First-principles data

When CdIn2Se4 (cadmium indium selenide) in Aem2, orthorhombic is calculated with DFT (PBE), the ΔHf is -0.57 eV atom⁻¹.

We ran r2SCAN meta-GGA on MoSi2-type Au2Al and found that its ΔHf is -0.32 eV atom⁻¹. In experiments on Au2Al (phase not stated), the formation enthalpy is -25 kcal/mol (298 K).

We ran PBE+U on Gd2Fe12P7 (gadolinium iron phosphide) in P-6, hexagonal and found that its ΔHf is -0.70 eV atom⁻¹.

We ran RPBE on HfZrO4 in Pc (remark: doubtful: it includes the strain energy of another functional's geometry) and found that its ΔHf is -3.25 eV atom⁻¹.

We ran revPBE on HfCrAs4 (hafnium chromium arsenide) in Cm, monoclinic (remark: doubtful: it includes the strain energy of another functional's geometry) and found that its ΔHf is -0.30 eV atom⁻¹.

When a sheet of GeZrBi2Br2 is calculated with MACE-MPA-0 (machine-learned potential), the ΔHf is -0.44 eV atom⁻¹.

When KLaHf2O6 (potassium lanthanum hafnium oxide) in C2/m, monoclinic is calculated with DFT (PBE), the ΔHf is -3.12 eV atom⁻¹.

We ran DFT-LDA on HfVS4 (hafnium vanadium sulfide) in P-3m1, trigonal (remark: doubtful: it includes the strain energy of another functional's geometry) and found that its ΔHf is -1.40 eV atom⁻¹.

When Er2TbCo13C2 (erbium terbium cobalt carbide) in P6/mmm, hexagonal is calculated with DFT (PBE), the ΔHf is -0.15 eV atom⁻¹.

We ran MACE-MPA-0 (machine-learned potential) on rhombohedral B4C and found that its ΔHf is -0.06 eV atom⁻¹. Experimentally, it has a formation enthalpy of -71 kJ/mol (298 K).

We ran DFT (PBE) on YNbO4 in P-4m2 and found that its ΔHf is -2.98 eV atom⁻¹.

When Ru2PdNiSi8 (ruthenium palladium nickel silicide) in P2/m, monoclinic is calculated with r2SCAN meta-GGA, the ΔHf is -0.29 eV atom⁻¹.